Computed values

Si at the Σ5 (001) twist grain boundary in fcc Rh, substituting for Rh 1.1 Å from the boundary plane, one solute atom per 0.72 nm²
functional: DFT (r2SCAN)
remark: this method missed its lab check
segregation energy from a substitutional site in bulk Rh (negative if bound): -0.56 eV